Simulation summary

crystal, symmetry, functional, log moment slope with log volume, hydrostatic bulk modulus [GPa]
Mo2Mn21C6, Fm-3m, r2SCAN meta-GGA, 2.03, 151
HfVZn4, F-43m, r2SCAN meta-GGA, 1.17, 120
Ba13Ca2, P-1, r2SCAN meta-GGA, 0.41, 8.7
Fe2NiGaN, P4/mmm, r2SCAN meta-GGA, 1.17, 178
Mg2MnTi2S6, C2/m, r2SCAN meta-GGA, 0.34, 72.3
Mn8Si, Fmm2, r2SCAN meta-GGA, 0.88, 81.9
MnNi4Si, C2/m, r2SCAN meta-GGA, 0.96, 199
CeCo9Ge4, I4/mcm, r2SCAN meta-GGA, 1.26, 155